HSE03 gives the (11-20) face of AgAuPdSn (P3m1, #156) (slab thickness = 9.2 Å) an electronic DOS in a window of about ±0.2 eV centered on the Fermi energy of 0.304 states/eV per atom.